Simulation summary

According to r²SCAN, CoBaSi2 (Pmmn) has a formation energy per atom of -0.46 eV per atom. According to r²SCAN, ZrAsTe (Immm) has a formation energy per atom of -1.02 eV per atom. According to r²SCAN, Zr5ScN6 (C2/m) has a formation energy per atom of -2.00 eV per atom. At the LDA level, Mg14AlBi (P-6m2) shows a formation energy per atom of -0.02 eV per atom. At the r²SCAN level, VAg6F12 (R-3) shows a formation energy per atom of -1.77 eV per atom. According to r²SCAN, Al2SnO5 (Pnnm) has a formation energy per atom of -2.54 eV per atom. At the r²SCAN level, PtK2As2 (Cmcm) shows a formation energy per atom of -0.63 eV per atom. According to r2SCAN+rVV10, GaScTe3 (Cmc2_1) has a formation energy per atom of -0.90 eV per atom. According to r²SCAN, Hf4Ca4O11 (Pm) has a formation energy per atom of -3.47 eV per atom. At the r²SCAN level, iron carbide (Fe3C) (P6_322) shows a formation energy per atom of 0.15 eV per atom. Experimentally, Fe3C (cementite, Pnma) has a formation enthalpy of 21 kJ/mol. According to r²SCAN, Cd2Li2O3 (C2/m) has a formation energy per atom of -1.51 eV per atom. At the r²SCAN level, CaW3O9 (Cmcm) shows a formation energy per atom of -2.42 eV per atom.